Simulation summary

LaY (P-6m2) | LDA (remark: without LO-TO splitting) | top zone-centre optical mode: 104 cm-1
Fe3Ni2 (Immm) | MEAM (force field) (remark: doubtful: it relaxed to a cell whose proportions differ from the given one's by over 8%; without LO-TO splitting) | top zone-centre optical mode: 300 cm-1
Mg2AsI (R3m) | GGA-PBEsol (remark: without LO-TO splitting) | top zone-centre optical mode: 344 cm-1
AgAuIn₂O₄ (P-6m2) | GGA-PBEsol (remark: without LO-TO splitting) | top zone-centre optical mode: 643 cm-1
GaAlBi₂ (P3m1) | GGA-PBEsol (remark: without LO-TO splitting) | top zone-centre optical mode: 286 cm-1
Pb4CdTe5 (I4/m) | PET-OMAD-S (machine-learned potential) (remark: without LO-TO splitting) | top zone-centre optical mode: 108 cm-1
Ni₃Al₂Sb₂ (Cm) | PET-OMat-S (machine-learned potential) (remark: without LO-TO splitting) | top zone-centre optical mode: 299 cm-1
Sn2SSe3 (C2/m) | PET-MAD-S 1.6+D3(BJ) (machine-learned potential) (remark: without LO-TO splitting) | top zone-centre optical mode: 303 cm-1
In₂Ga₂S₃Te (Cm) | PET-OMAD-S+D3(BJ) (machine-learned potential) (remark: without LO-TO splitting) | top zone-centre optical mode: 347 cm-1
In₄Ga₂Se₅S (Cm) | PET-MAD-S 1.6+D3(BJ) (machine-learned potential) (remark: without LO-TO splitting) | top zone-centre optical mode: 315 cm-1
NbWSi4 (C2/m) | GGA-PBEsol (remark: without LO-TO splitting) | top zone-centre optical mode: 398 cm-1
InGa₂Al₂Sb₅ (Imm2) | PET-OMAD-S+D3(BJ) (machine-learned potential) (remark: without LO-TO splitting) | top zone-centre optical mode: 330 cm-1
Al₅PAs₃Sb (R3m) | PET-MAD-S 1.6 (machine-learned potential) (remark: without LO-TO splitting) | top zone-centre optical mode: 434 cm-1
ZrTiNbN₃ (Imm2) | MACE-MPA-0 (machine-learned potential) (remark: without LO-TO splitting) | top zone-centre optical mode: 484 cm-1
Ga₂AlNP₂ (Cm) | GGA-PBE (remark: without LO-TO splitting) | top zone-centre optical mode: 645 cm-1
GeSb₂SeTe₃ (R3m) | LDA (remark: without LO-TO splitting) | top zone-centre optical mode: 188 cm-1
CsErSe4 (P4/nbm) | MACE-MPA-0 (machine-learned potential) (remark: not the ground state; without LO-TO splitting) | top zone-centre optical mode: 228 cm-1
Zn₂PBr (R3m) | PET-OMAD-S+D3(BJ) (machine-learned potential) (remark: without LO-TO splitting) | top zone-centre optical mode: 371 cm-1
ScZnAlO4 (R3m) | r²SCAN (remark: without LO-TO splitting) | top zone-centre optical mode: 711 cm-1
Pb₂Sn₄Se₃Te₃ (P2/m) | SevenNet-0 (machine-learned potential) (remark: without LO-TO splitting) | top zone-centre optical mode: 150 cm-1
In₂GaTe₂Se (P3m1) | GGA-PBEsol (remark: without LO-TO splitting) | top zone-centre optical mode: 131 cm-1
HfTiGe₂ (Amm2) | PET-OMat-S (machine-learned potential) (remark: without LO-TO splitting) | top zone-centre optical mode: 282 cm-1
YSc₄N₅ (C2/m) | PET-OMat-S (machine-learned potential) (remark: without LO-TO splitting) | top zone-centre optical mode: 601 cm-1
ScInN2 (P4/mmm) | r²SCAN (remark: without LO-TO splitting) | top zone-centre optical mode: 527 cm-1
Mg₄CdS₅ (I-4m2) | PET-OMAD-S (machine-learned potential) (remark: without LO-TO splitting) | top zone-centre optical mode: 398 cm-1
TaVN₂ (P-6m2) | MACE-MPA-0 (machine-learned potential) (remark: without LO-TO splitting) | top zone-centre optical mode: 457 cm-1
In4GaAs2Sb3 (Cm) | GGA-PBEsol (remark: without LO-TO splitting) | top zone-centre optical mode: 232 cm-1
InGaS₃ (Cm) | GGA-PBE (remark: without LO-TO splitting) | top zone-centre optical mode: 385 cm-1
VGe₂Sb (R3m) | PET-MAD-S 1.6 (machine-learned potential) (remark: without LO-TO splitting) | top zone-centre optical mode: 256 cm-1
TaVP₂ (Imm2) | MACE-MPA-0 (machine-learned potential) (remark: without LO-TO splitting) | top zone-centre optical mode: 382 cm-1
ZrSnS₄ (P2/m) | PBE+D3(BJ) (remark: without LO-TO splitting) | top zone-centre optical mode: 329 cm-1
MnFe2Co (Cmmm) | MEAM (force field) (remark: without LO-TO splitting) | top zone-centre optical mode: 295 cm-1